Simulation summary

formula	space group	system	theory	density of states within about 0.4 eV of the Fermi level [states/eV per atom]
Pt2ScSi2	P4/nmm	point defect Ni(Si) (4-fold site), 1/16 substitution	r²SCAN+rVV10	0.481